First-principles data

Crystal & Symmetry & Case & Theory & Remark & Result \\
\hline
CoAgAl$_{2}$ & P$\bar{3}$m1, no. 164 & - & PBEsol & - & K$_{0}$ 132 GPa \\
LiH$_{2}$OCl & Pmma, no. 51 & bromine dopant on a chlorine site (Br$_{\mathrm{Cl}}$), 1-in-8 replacement & r²SCAN & - & ΔE$_{sub}$ 0.45 eV \\
CaCu$_{4}$Si$_{3}$ & P4/mmm, no. 123 & neutral vacancy on the silicon sublattice (V$_{\mathrm{Si}}$) (5-fold site), supercell size: 32 atoms & HISS & - & mean density of states in a window of roughly ±0.4 eV centred on E$_{F}$ 0.260 states/eV per atom \\
Cd$_{9}$Hg$_{6}$Te$_{2}$Se$_{13}$ & Cm, no. 8 & long dopant–dopant distance & HSEsol & doubtful: it includes the strain energy of another functional's geometry & E$_{int}$ of the pair (< 0 for attraction) -0.142 eV \\